First-principles data

At the transition-state theory on HSE06-D3(BJ)//r2SCAN+rVV10 level, the reaction O-H* + O-SiH(NMe2)2* → (O)2SiH(NMe2)* + HNMe2 (later ligand exchange; following O-H* + SiH(NMe2)3 → O-SiH(NMe2)2* + HNMe2; the grafted Si is bonded to one O of the surface) on amorphous InGaZnO4 with 6.9 OH per nm² (1.16 nm² cell) (remark: r2SCAN+rVV10 missed its lab check on barriers; may be largely strain; one patch of a glass that a learned potential made) shows a log10 of the rate constant of crossing the barrier in s⁻¹ (100 °C) of -4.9, a log10 of the rate constant of crossing the barrier in s⁻¹ (200 °C) of -1.1, a log10 of the rate constant of crossing the barrier in s⁻¹ (300 °C) of 1.4 and a log10 of the rate constant of crossing the barrier in s⁻¹ (400 °C) of 3.1.

According to transition-state theory on r2SCAN+rVV10, the etch step (*N)2(*NH)SiF + HF(g) + H2O(g) → (*N)(*NH)SiF2 + *NH + H2O(g) (HF breaking the Si-N back bond (to *N), with H2O as the proton's relay) on a-Si3N4 surface at coverages of 4.3 nm⁻² for NH2 and 4.3 nm⁻² for NH (site: Si, initial bonds: F 1.61 Å, N 1.70 Å, N 1.78 Å, N 1.82 Å, bond broken: 1.78 Å, cell area: 1.16 nm²) (remark: this method missed its lab check on barriers; a lower path may exist; its edge-sharing tetrahedra may be unusually reactive; one patch of a glass that a learned potential made; one site of one small amorphous model; the surface is metastable, as it has a lower form) has a log10 of the rate constant of crossing the barrier in s⁻¹ (from the adsorbed state, 25 °C) of -12.3, a log10 of the rate constant of crossing the barrier in s⁻¹ (from the adsorbed state, 250 °C) of -2.1 and a log10 of the rate constant of crossing the barrier in s⁻¹ (from the adsorbed state, 600 °C) of 3.3.

At the transition-state theory on rev-vdW-DF2//r2SCAN+rVV10 level, the reaction O-Hf(MeCp)2(OMe)* + H2O → O-Hf(MeCp)2(OH)* + MeOH (co-reactant's ligand exchange; following O-H* + Hf(MeCp)2Me(OMe) → O-Hf(MeCp)2(OMe)* + CH4; the grafted Hf is bonded to one O of the surface) on α-cristobalite SiO2(101) with 4.9 single silanols per nm² (1.63 nm² cell) (remark: r2SCAN+rVV10 missed its lab check on barriers; a higher saddle may lie on the way) shows a log10 of the rate constant of crossing the barrier in s⁻¹ (from the adsorbed state, 300 °C) of 0.8 and a log10 of the rate constant of crossing the barrier in s⁻¹ (from the adsorbed state, 400 °C) of 2.4.

According to transition-state theory on ωB97M-V//r2SCAN+rVV10, the etch step (*Si)SiCl3 → *SiCl + SiCl2(g) (SiCl2 leaving; once the site has reacted with 2 Cl2) on Si0.5Ge0.5(100)-(2×1) slab with every dimer atom bonded to a single Cl (1.22 nm^2 surface supercell) (remark: r2SCAN+rVV10 missed its lab check on barriers; includes the strain of a crowded layer; one random arrangement of the alloy; the products lie above the transition state) has a log10 of the rate constant of crossing the barrier in s⁻¹ (25 °C) of -1.8, a log10 of the rate constant of crossing the barrier in s⁻¹ (250 °C) of 4.7 and a log10 of the rate constant of crossing the barrier in s⁻¹ (600 °C) of 8.1.

According to transition-state theory on HSE06-D3(BJ)//r2SCAN+rVV10, the reaction C2H5* + H* → C2H6(g) (recombinative desorption) at two bonded surface atoms (Ga-C2H5 and N-H) on otherwise clean GaN(10-10) surface (periodic surface cell, 1.32 nm²) (remark: r2SCAN+rVV10 missed its lab check on barriers) has a log10 of the rate constant of crossing the barrier in s⁻¹ (700 °C) of 1.3, a log10 of the rate constant of crossing the barrier in s⁻¹ (900 °C) of 3.4 and a log10 of the rate constant of crossing the barrier in s⁻¹ (1100 °C) of 4.9.

According to transition-state theory on HSE06-D3(BJ)//r2SCAN+rVV10, the reaction O-H* + SnMe4 → O-SnMe3* + CH4 (first ligand exchange) on (010)-oriented β-Ga2O3 with a hydroxylated surface, 5.8 terminal and 5.8 bridge-bonded OH per nm² (periodic surface cell, 1.37 nm²) (remark: r2SCAN+rVV10 missed its lab check on barriers) has a log10 of the rate constant of crossing the barrier in s⁻¹ (from the adsorbed state, 100 °C) of -5.6, a log10 of the rate constant of crossing the barrier in s⁻¹ (from the adsorbed state, 200 °C) of -1.8, a log10 of the rate constant of crossing the barrier in s⁻¹ (from the adsorbed state, 300 °C) of 0.7 and a log10 of the rate constant of crossing the barrier in s⁻¹ (from the adsorbed state, 400 °C) of 2.4.

At the transition-state theory on ωB97M-V//r2SCAN+rVV10 level, the reaction CH3* + H* → CH4(g) (recombinative desorption) at two bonded surface atoms (Ga-CH3 and N-H) on otherwise clean Al0.25Ga0.75N(10-10) surface (periodic surface cell, 1.29 nm²) (remark: r2SCAN+rVV10 missed its lab check on barriers; one random arrangement of the alloy) shows a log10 of the rate constant of crossing the barrier in s⁻¹ (700 °C) of -0.1, a log10 of the rate constant of crossing the barrier in s⁻¹ (900 °C) of 2.1 and a log10 of the rate constant of crossing the barrier in s⁻¹ (1100 °C) of 3.7.

At the transition-state theory on RPBE//r2SCAN+rVV10 level, the reaction SiCl2* → SiCl* + Cl* (decomposition of an adsorbed fragment; the group's Cl moves to a surface Si atom that is two bonds from its site) bridging the two atoms of one dimer (Si and Si) on otherwise adsorbate-free Si(001)-(2×1) (periodic surface cell, 2.36 nm²) (remark: r2SCAN+rVV10 missed its lab check on barriers; a state with two lone dangling bonds may have a lower, spin-polarized form) shows a log10 of the rate constant of crossing the barrier in s⁻¹ (400 °C) of 7.9, a log10 of the rate constant of crossing the barrier in s⁻¹ (600 °C) of 9.0, a log10 of the rate constant of crossing the barrier in s⁻¹ (800 °C) of 9.7 and a log10 of the rate constant of crossing the barrier in s⁻¹ (1000 °C) of 10.1.

At the transition-state theory on rev-vdW-DF2//r2SCAN+rVV10 level, the reaction O-ZnEt* + H2O → O-Zn(OH)* + C2H6 (co-reactant's ligand exchange; following O-H* + ZnEt2 → O-ZnEt* + C2H6; the grafted Zn is bonded to one O and one OH of the surface) on hydroxylated wurtzite ZnO(0001) (5.6 bridging OH nm⁻²) (periodic surface cell, 1.08 nm²) (remark: r2SCAN+rVV10 missed its lab check on barriers; the barrier may be largely the molecule's release from another site; the polar slab has an unscreened field) shows a log10 of the rate constant of crossing the barrier in s⁻¹ (from the adsorbed state, 400 °C) of 5.3.

At the transition-state theory on r2SCAN+rVV10 level, the etch step *Mo + *Cl → MoCl(g) (the Mo is an adatom, and takes Cl from the terrace) on Cl-covered Mo(110) (0.9 Cl atoms per nm² on the terrace) (1.12 nm^2 surface supercell) (remark: not checked against measurements; a higher saddle may lie on the way; the products lie above the transition state) shows a log10 of the rate constant of crossing the barrier in s⁻¹ (25 °C) of 2.5, a log10 of the rate constant of crossing the barrier in s⁻¹ (250 °C) of 7.0 and a log10 of the rate constant of crossing the barrier in s⁻¹ (600 °C) of 9.3.

According to transition-state theory on rev-vdW-DF2//r2SCAN+rVV10, the reaction O-Zr(C5H5)(NMe2)2* + O3 → O-Zr(NMe2)2(C5H5O3)* (oxidant's insertion; following O-H* + ZrCp(NMe2)3 → O-Zr(C5H5)(NMe2)2* + HNMe2; the grafted Zr is bonded to two O of the surface) on hydroxylated m-ZrO2(-111) (4.5 bridging OH nm⁻²) (periodic surface cell, 1.33 nm²) (remark: not checked against measurements; a higher saddle may lie on the way; an electron probably moves on adsorption; one determinant describes ozone poorly; the surface has already gained unpaired spins) has a log10 of the rate constant of crossing the barrier in s⁻¹ (from the adsorbed state, 100 °C) of -1.4, a log10 of the rate constant of crossing the barrier in s⁻¹ (from the adsorbed state, 200 °C) of 1.8, a log10 of the rate constant of crossing the barrier in s⁻¹ (from the adsorbed state, 300 °C) of 3.8 and a log10 of the rate constant of crossing the barrier in s⁻¹ (from the adsorbed state, 400 °C) of 5.3.

At the transition-state theory on RPBE//r2SCAN+rVV10 level, the reaction O-H* + HfI4 → O-HfI3* + HI (first ligand exchange) on hydroxylated α-Al2O3(0001) surface (15.3 bridging OH nm⁻²) (periodic surface cell, 1.37 nm²) (remark: r2SCAN+rVV10 missed its lab check on barriers; a lower path may exist; a more strongly bound state lies off this path) shows a log10 of the rate constant of crossing the barrier in s⁻¹ (from the adsorbed state, 100 °C) of 2.0.

At the transition-state theory on rev-vdW-DF2//r2SCAN+rVV10 level, the reaction NH2* → NH* + H* (decomposition of an adsorbed fragment; the group's H moves to a surface C atom that is bonded to its site) at two bonded surface atoms (Si-NH2 and bare C) on otherwise hydrogen-covered 4H-SiC(11-20) (periodic surface cell, 1.07 nm²) (remark: r2SCAN+rVV10 missed its lab check on barriers) shows a log10 of the rate constant of crossing the barrier in s⁻¹ (1100 °C) of 5.6, a log10 of the rate constant of crossing the barrier in s⁻¹ (1350 °C) of 6.7 and a log10 of the rate constant of crossing the barrier in s⁻¹ (1600 °C) of 7.5.

According to transition-state theory on HSE06-D3(BJ)//r2SCAN+rVV10 with a ωB97M-V cluster correction, the etch step (*Ge)(*GeH)GeF2 + HF(g) + H2O(g) → (*Ge)GeF3 + *GeH2 + H2O(g) (HF breaking the Ge-Ge chain bond, with H2O as the proton's relay; once the site has reacted with 1 HF) on Ge(110), with one H on each top Ge atom (1.36 nm² cell) (remark: r2SCAN+rVV10 missed its lab check on barriers) has a log10 of the rate constant of crossing the barrier in s⁻¹ (from the adsorbed state, 25 °C) of -18.7, a log10 of the rate constant of crossing the barrier in s⁻¹ (from the adsorbed state, 250 °C) of -5.9 and a log10 of the rate constant of crossing the barrier in s⁻¹ (from the adsorbed state, 600 °C) of 0.9.

At the transition-state theory on r2SCAN+rVV10 level, the reaction Mg(C5H5)2(g) + H* → MgC5H5* + C5H6(g) (exchange with a surface group; the molecule's C atom bonds to the surface group's H atom, and the rest of the molecule stays on the surface) at a surface P atom on H-covered GaP(001)-2×2 (one H on each dimer, 1.18 nm² cell) (remark: not checked against measurements) shows a log10 of the rate constant of crossing the barrier in s⁻¹ (from the adsorbed state, 400 °C) of 5.5, a log10 of the rate constant of crossing the barrier in s⁻¹ (from the adsorbed state, 550 °C) of 6.9 and a log10 of the rate constant of crossing the barrier in s⁻¹ (from the adsorbed state, 700 °C) of 7.8.

At the transition-state theory on r2SCAN+rVV10 level, the reaction Si2H6(g) → SiH3* + SiH3* (dissociative adsorption) at the two atoms of one dimer (bare Si and bare Si) on Si(001)-2×1 with H background coverage around the reaction site and one Sn atom just beneath that site (periodic surface cell, 2.36 nm²) (remark: this method missed its lab check on barriers) shows a log10 of the rate constant of crossing the barrier in s⁻¹ (from the adsorbed state, 800 °C) of 10.3 and a log10 of the rate constant of crossing the barrier in s⁻¹ (from the adsorbed state, 1000 °C) of 10.7.

At the transition-state theory on rev-vdW-DF2//r2SCAN+rVV10 level, the reaction Al(CH3)3(g) → Al(CH3)2* + CH3* (dissociative adsorption; Al(CH3)2 goes to the Ga atom and CH3 to the As atom) at two top atoms that surface each other across a trough (bare Ga and bare As) on bare GaAs(110) (periodic surface cell, 1.35 nm²) (remark: r2SCAN+rVV10 missed its lab check on barriers) shows a log10 of the rate constant of crossing the barrier in s⁻¹ (from the adsorbed state, 400 °C) of -1.5, a log10 of the rate constant of crossing the barrier in s⁻¹ (from the adsorbed state, 550 °C) of 1.2 and a log10 of the rate constant of crossing the barrier in s⁻¹ (from the adsorbed state, 700 °C) of 3.1.

According to transition-state theory on r2SCAN+rVV10, the reaction Pb (adatom) + Si (top layer) → Pb (top layer) + Si (adatom) (an adatom's exchange into the top layer) on clean Si(001)-2×1 with −1.5% in-plane biaxial strain (periodic surface cell, 2.29 nm²) (remark: not checked against measurements; a higher saddle may lie on the way; a structure isn't fully relaxed) has a log10 of the rate constant of crossing the barrier in s⁻¹ (400 °C) of 2.8, a log10 of the rate constant of crossing the barrier in s⁻¹ (600 °C) of 5.1, a log10 of the rate constant of crossing the barrier in s⁻¹ (800 °C) of 6.6 and a log10 of the rate constant of crossing the barrier in s⁻¹ (1000 °C) of 7.6.

At the transition-state theory on rev-vdW-DF2//r2SCAN+rVV10 level, the reaction ZrCl4 → ZrCl3* + Cl* (dissociative adsorption) on monoclinic-phase HfO2(-111) with no adsorbates (periodic surface cell, 1.31 nm²) (remark: r2SCAN+rVV10 missed its lab check on barriers) shows a log10 of the rate constant of crossing the barrier in s⁻¹ (from the adsorbed state, 100 °C) of 6.6, a log10 of the rate constant of crossing the barrier in s⁻¹ (from the adsorbed state, 200 °C) of 7.9, a log10 of the rate constant of crossing the barrier in s⁻¹ (from the adsorbed state, 300 °C) of 8.8 and a log10 of the rate constant of crossing the barrier in s⁻¹ (from the adsorbed state, 400 °C) of 9.4.

At the transition-state theory on rev-vdW-DF2//r2SCAN+rVV10 level, the reaction H* + H* → H2(g) (recombinative desorption) at neighbouring atoms of two dimers in one row (Si-H and Si-H) on H-covered Si0.75Ge0.25(001)-2×1 (periodic surface cell, 2.41 nm²) (remark: r2SCAN+rVV10 missed its lab check on barriers; one random arrangement of the alloy) shows a log10 of the rate constant of crossing the barrier in s⁻¹ (400 °C) of -1.2, a log10 of the rate constant of crossing the barrier in s⁻¹ (600 °C) of 2.3, a log10 of the rate constant of crossing the barrier in s⁻¹ (800 °C) of 4.6 and a log10 of the rate constant of crossing the barrier in s⁻¹ (1000 °C) of 6.1.

At the transition-state theory on ωB97M-V//r2SCAN+rVV10 level, the reaction Mg (adatom) + Ga (top layer) → Mg (top layer) + Ga (adatom) (an adatom's exchange into the top layer) on bare GaN(11-20) (periodic surface cell, 1.14 nm²) (remark: not checked against measurements) shows a log10 of the rate constant of crossing the barrier in s⁻¹ (700 °C) of 9.4, a log10 of the rate constant of crossing the barrier in s⁻¹ (900 °C) of 10.0 and a log10 of the rate constant of crossing the barrier in s⁻¹ (1100 °C) of 10.4.

According to transition-state theory on HSE06-D3(BJ)//r2SCAN+rVV10, the reaction Cl* + H* → HCl(g) (recombinative desorption) at the two atoms of one dimer (Ge-Cl and Sn-H) on otherwise H-passivated Ge(001)-2×1 surface (periodic surface cell, 2.56 nm²) (remark: r2SCAN+rVV10 missed its lab check on barriers; the products lie above the transition state) has a log10 of the rate constant of crossing the barrier in s⁻¹ (300 °C) of -0.7, a log10 of the rate constant of crossing the barrier in s⁻¹ (400 °C) of 1.4 and a log10 of the rate constant of crossing the barrier in s⁻¹ (500 °C) of 2.9.

At the transition-state theory on RPBE//r2SCAN+rVV10 level, the reaction Al (adatom) + Ga (top layer) → Al (top layer) + Ga (adatom) (an adatom's exchange into the top layer) on bare GaN(11-20) (periodic surface cell, 1.14 nm²) (remark: not checked against measurements; its electronic state is in doubt) shows a log10 of the rate constant of crossing the barrier in s⁻¹ (700 °C) of 6.8, a log10 of the rate constant of crossing the barrier in s⁻¹ (900 °C) of 7.8 and a log10 of the rate constant of crossing the barrier in s⁻¹ (1100 °C) of 8.6.

At the transition-state theory on HSE06-D3(BJ)//r2SCAN+rVV10 level, the reaction Bi (adatom) + As (top layer) → Bi (top layer) + As (adatom) (an adatom's exchange into the top layer) on bare AlAs(110) (periodic surface cell, 1.36 nm²) (remark: not checked against measurements; a lower path may exist) shows a log10 of the rate constant of crossing the barrier in s⁻¹ (400 °C) of -0.5, a log10 of the rate constant of crossing the barrier in s⁻¹ (550 °C) of 1.8 and a log10 of the rate constant of crossing the barrier in s⁻¹ (700 °C) of 3.5.

At the transition-state theory on rev-vdW-DF2//r2SCAN+rVV10 level, the etch step *AlF + *F → AlF2(g) (the Al is an adatom, and takes F from the terrace) on Al(111) with 3.6 F per nm² on its terrace (1.10 nm² cell) (remark: not checked against measurements; a lower path may exist; the products lie above the transition state; the saddle may be that of another motion) shows a log10 of the rate constant of crossing the barrier in s⁻¹ (25 °C) of 11.1 and a log10 of the rate constant of crossing the barrier in s⁻¹ (250 °C) of 11.9.

According to transition-state theory on r2SCAN+rVV10, the etch step *RuF4 + *F → RuF5(g) (the Ru is an adatom, and takes F from the terrace) on F-covered Ru(0001) (8.9 F atoms per nm² on the terrace) (1.01 nm^2 surface supercell) (remark: not checked against measurements; the products lie above the transition state) has a log10 of the rate constant of crossing the barrier in s⁻¹ (from the start of the path, 25 °C) of 1.7, a log10 of the rate constant of crossing the barrier in s⁻¹ (from the start of the path, 250 °C) of 6.7 and a log10 of the rate constant of crossing the barrier in s⁻¹ (from the start of the path, 600 °C) of 9.3.